Q: What does hybrid DFT (HSE06) give for P on Si's site next to interstitial O in β-Si3N4 (P63/m) (net spin 1 μB at charge -2 and 0 μB at charge -3, in a metastable form at charge -3) (remark: one charge is never the lowest (negative U); such values missed their lab check)?
A: The E$_{rel}$ (q = -2, from the q = -3 geometry) is 1.58 eV and the E$_{rel}$ (q = -3, from the q = -2 geometry) is 2.36 eV.

Task: estimate the DFT (r2SCAN) result for an O atom (bonded to 1 In, 1 Ga and 2 Zn; 3.39 Å from the defect) at interstitial H (charge +1; as a hydroxyl; nearest metals In at 2.4 Å, Zn at 2.5 Å, In at 2.6 Å, In at 2.7 Å and In at 3.0 Å) in amorphous In-Ga-Zn-O (In:Ga:Zn = 5:1:6) (remark: such values missed their lab check; a learned potential made the glass; the sign means little, as η is near 1).
Answer: ¹⁷O quadrupolar coupling constant C_Q 3.46 MHz and asymmetry η$_{Q}$ of the quadrupole coupling tensor 0.91

Q: What does DFT (LDA) give for a monolayer of NbOF$_{2}$ isostructural with NbOI$_{2}$ (relaxed from a polar initial structure) (remark: not checked against measurements; it has no polar well; another form is lower than the polar one)?
A: The lattice constant along the M–O chain axis is 3.806 angstrom and the lattice constant along the direction of the halogen bridges is 5.869 angstrom.

Task: estimate the PBEsol ΔSCF on HSE06 geometries result for an O atom (bonded to 3 Hf at 1.97 to 2.26 Å; 5.0 Å from the defect's centre; 2.0 Å into the monoclinic HfO2 from the interface) at a regular Si atom (as a self-trapping site) (charge -2; 1.4 Å into the amorphous SiO2 from the interface) in a stack of amorphous SiO$_{2}$ with a monoclinic HfO$_{2}$(001) overlayer (remark: atoms' shifts narrowly missed their lab check; one small model of the interface; atoms move off their sites).
Answer: ΔE$_{B}$(O 1s) relative to the same atom in the defect-free system -1.63 eV, O 1s initial-state shift referenced to the same atom without the defect -0.98 eV and final-state (screening) contribution to the O 1s binding energy shift relative to the same atom in the defect-free structure -0.65 eV

Q: What does ωB97M-V/SMD//B3LYP-D4 with no outer waters give for the aqueous conversion of [Pd(C2H6NO)(H2O)2]⁺ (square planar, singlet, ligand bound by 1 alcohol O and 1 amine N) to [Pd(C2H7NO)(OH)(H2O)2]⁺ (square planar, singlet, ligand bound by 1 amine N, protonated at alcohol O) (balanced by liquid water; ligand, in any protonation state: ethanolamine) (remark: not checked against measurements)?
A: The standard-state Gibbs free energy change (25 °C) is 15.3 kJ mol⁻¹.

Task: estimate the r²SCAN on HSE06 geometries result for La on Zr's site next to a vacancy of O in ZrSiO4 (I41/amd) (charge +2, spin 1/2, about C1 symmetry, nucleus: Si with 4 O at 1.61 to 1.65 Å, 2.89 Å from the atom with the most spin) (remark: the defect's images may have set the spin's place; the isotropic part lacks core polarization).
Answer: Si-29 contact hyperfine constant 12.7 MHz and axial component b of the ²⁹Si hyperfine tensor (A∥ = a + 2b) -0.49 MHz

Q: What does r²SCAN+rVV10 give for the band of the bend of CH bonded to two C and Ru (mixed with the C-C stretch of CH bonded to two C and Ru; the 4th highest in wavenumber of 6 such; 2 modes per cell) at the reacting site after the step RuCp2 → Ru(C5H5)* + C5H5* on clean Al(111) surface (1.1 nm² surface cell) (remark: such values missed their lab check in r2SCAN+rVV10; the product may have lower forms)?
A: The intensity-weighted mean harmonic frequency is 1011 1/cm and the harmonic wavenumber after deuteration (H → D) is 775 1/cm.

Task: estimate the r²SCAN molecular dynamics result for one impact of a neutral 25 eV Ar atom on tungsten (110) after deposition of 7.1 Cl per nm² onto the bare surface (impinging normally, impact parameters 1.48 Å (Cl, 1.9 Å above the top) and 0.57 Å (W, at the top), slab 0 K, depth below the host's uppermost atom, negative if above) (remark: one trajectory, not a mean).
Answer: ΔE$_{pot}$ at 226.2 fs 8.82 eV

Task: estimate the RPBE//r²SCAN+rVV10 result for the etch step XeF2(g) → 2 F (each on 1 Zr) + Xe (near the surface, with no covalent bond to it) (XeF2 breaking its Xe-F bond) on pristine ZrN(100) surface (1.36 nm² supercell) (remark: not checked against measurements; its electronic state is in doubt).
Answer: reaction energy with the separated reactants as the zero of energy -8.09 eV

Task: estimate the r²SCAN+rVV10//rev-vdW-DF2 result for the surface reaction CF$_{2}$CCHC(CF$_{2}$)O* → CFCCHC(CF$_{2}$)O* + F* over θ-CuAl$_{2}$(101) (Al/Cu termination) (remark: not checked against measurements; the surface itself rearranges).
Answer: energy of reaction with all species adsorbed separately -1.67 eV

Q: What does r²SCAN+rVV10//rev-vdW-DF2 give for Al(CH$_{3}$CH(CH$_{2}$)CH$_{3}$)2F adsorbed on a (100)-oriented, aluminum-terminated NiAl substrate (remark: the same calculation in rev-vdW-DF2 missed its lab check; some starts fell apart, so it may be short-lived)?
A: The energy of adsorption (negative = exothermic) is -2.66 eV and the ΔE$_{form}$ (ref. Al(s), CH$_{4}$(g), HF(g), H$_{2}$(g)) is 1.76 eV.

Q: What does HSE06+D3(BJ) give for a Mo vacancy near the interface of amorphous HfO2 on monolayer MoS2 (3.0 Å into the monolayer MoS2 from interface 1, at a site bonded to 6 S) (remark: one site in one model; the carrier is trapped on other atoms nearby; not converged with the cell's size; this method missed its lab check)?
A: The effective U for charge state -2 is 0.67 eV.

Q: What does r²SCAN+rVV10//rev-vdW-DF2 give for the splitting of surface-bound HCOOH into surface-bound HCOO and H on the rhodium (211) surface already carrying 1.7 ethylcyclopentadienyl ligands per square nanometer (supercell area of 1.78 nm²) (remark: not checked against measurements; the slab's lower magnetic state isn't used)?
A: The energy of reaction with all species adsorbed separately is -1.03 eV.

Q: What does HSE06 on r²SCAN geometries give for a Zn atom (bonded to 4 O and 1 H; to 5 O without the defect; 1.92 Å from the defect) at an O vacancy holding one H (charge +1; as H on metal; the missing O was bonded to 2 Ga and 1 Zn; nearest metals Ga at 1.7 Å, Zn at 2.0 Å, Ga at 2.5 Å, Zn at 2.9 Å and Ga at 3.1 Å) in a-GaZnO (Ga:Zn = 2:1) (remark: such values missed their lab check; a learned potential made the glass; includes a lasting rearrangement of the glass)?
A: The ⁶⁷Zn NMR quadrupolar coupling parameter C_Q is 22.1 MHz.

Q: What does DFT (r2SCAN) give for an In atom (bonded to 6 O; 2.58 Å from the defect) at interstitial H (charge -1; as a hydroxyl; nearest metals Ga at 2.5 Å, In at 2.6 Å, In at 2.6 Å, Ga at 2.6 Å and In at 3.1 Å) in amorphous In-Ga-Zn-O (In:Ga:Zn = 3:1:1) (remark: not checked against measurements; a learned potential made the glass; metals trap two of the electrons, and in HSE06 such forms are almost never as stable as charge +1; without the cell's charged background, about 0.2 eV higher per unit of positive charge; with the core hole its sign may differ)?
A: The initial-state chemical shift of the In 1s binding energy from its mean in the defect-free film is -0.13 eV and the change in the atom's initial-state In 1s binding energy on introducing the defect is -0.09 eV.

Q: What does rev-vdW-DF2 give for the splitting of surface-bound CH$_{3}$CH$_{2}$OH into surface-bound CH$_{3}$CH$_{2}$O and H on the molybdenum (110) surface already carrying 2.3 ethylcyclopentadienyl ligands per square nanometer (supercell area of 1.75 nm²)?
A: The length of the breaking O-H bond in the transition state is 1.23 angstrom, the ν‡ (magnitude of the imaginary frequency, fixed slab) is 1242 1/cm, the net Bader charge of the adsorbate at the transition state is -0.40 e and the ZPE correction to E$_{a}$,fwd is -0.16 eV.

Q: What does PBE0-D3(BJ) on r²SCAN+rVV10 geometries give for one Xe atom in a-SiO$_{2}$ (normal density, bond-switching model) (lowest-energy site in one cell, centered 3.67 Å from the nearest atom of the pristine glass, shortest contact Xe–O 3.69 Å) (remark: not checked against measurements; the glass is a bond-switching model)?
A: The binding energy of the dissolved species in the host (free gas as zero, negative if bound) is -0.45 eV.

Task: estimate the rev-vdW-DF2 result for the reaction hfac* + N2H4* → Hhfac* + NH2NH* on Ir(100) (Hhfac: hexafluoroacetylacetone (enol), hfac: hexafluoroacetylacetonate) (remark: not checked against measurements).
Answer: energy of reaction with all species adsorbed separately -0.25 eV

Task: estimate the PBEsol ΔSCF on r²SCAN geometries result for F on O's site next to La on Hf's site in HfZrO4 (Pc) (polar orthorhombic phase, Hf and Zr in alternate (001) planes, charge -2, on the O site with 2 Zr at 2.04 to 2.16 Å and 1 Hf at 2.13 Å, atom: O with 2 Zr at 2.06 to 2.29 Å, 1 Hf at 2.18 Å and 1 La at 2.30 Å, 2.3 Å from the defect) (remark: such values missed their lab check).
Answer: oxygen 1s core-electron binding energy minus its value at the same site in the defect-free lattice -0.60 eV and O 1s binding energy minus its site-averaged value in the defect-free lattice -0.38 eV

Task: estimate the DFT (r2SCAN) result for S-for-Ti substitutional defect at the coincidence heterointerface between C54 TiSi$_{2}$(001) and bcc Ta(110) (substituting for Ti 0.8 Å from the interface plane, one solute atom per 1.18 nm², matched at 6:15 surface cells, rotated by 10.7°, Ta strained by 1.6% and 0.2%, with a the shortest axis and c the longest) (remark: not checked against measurements; an idealized interface, with no sites tried inside the Ta; the solute relaxes over 1 Å off that site).
Answer: E$_{seg}$ vs. substitutional solute in bulk TiSi$_{2}$ (E$_{seg}$ < 0: segregation favored) -2.45 eV

Task: estimate the transition-state theory on r²SCAN+rVV10 result for the reaction N-H* + SiH2(NEt2)2 → N-SiH2(NEt2)* + HNEt2 (first ligand exchange) on (10-10)-oriented AlN functionalized with a single NH$_{2}$ at every surface Al site and a single H at every surface N site (cell area 0.93 nm²) (remark: this method missed its lab check on barriers; a higher saddle may lie on the way; crowded by its periodic images).
Answer: log10 of the first-order rate constant in s⁻¹ for barrier crossing from the adsorbed state at 100 °C 0.6, log10 of the first-order rate constant in s⁻¹ for barrier crossing from the adsorbed state at 200 °C 2.9, log10 of the first-order rate constant in s⁻¹ for barrier crossing from the adsorbed state at 300 °C 4.4 and log10 of the first-order rate constant in s⁻¹ for barrier crossing from the adsorbed state at 400 °C 5.4

Q: What does rev-vdW-DF2 give for the reaction Co(CH3N(CH3)CH2CHN(CH3)CH3)Cl2* → CoCl2* + CH3N(CH3)CH2CHN(CH3)CH3* on Co(0001)?
A: The ZPE correction to E$_{a}$,fwd is -0.02 eV.

Task: estimate the DD-PBE0 on r²SCAN geometries result for an Ni atom dissolved interstitially in amorphous Nb$_{2}$O$_{5}$ (charge 0 e, most stable site in each amorphous cell, cell-averaged) (remark: not checked against measurements; a learned potential made the glass; charge or spin leaves the guest in some cells; an electronic state is unsure).
Answer: dissolution energy with respect to a free Ni atom -2.57 eV

Task: estimate the r²SCAN+rVV10 result for the reaction Ge-Ge + HF → Ge-F + H-Ge of one molecule with one Ge-Ge bond in GeSe in the amorphous state (saddle point, typical Ge–Ge bond of 2.55 Å (attacked Ge: 2 Se, 2 Ge, leaving Ge: 3 Se, 1 Ge at 105°, 115°, 132° to the bond)) (remark: a learned potential made the glass).
Answer: net atomic charge on the attacked Ge (Bader) 0.76 e, net atomic charge of the leaving Ge from Bader analysis 0.60 e, atoms-in-molecules (AIM) net charge of the molecule's fluorine -0.77 e and QTAIM charge of the transferred H atom 0.55 e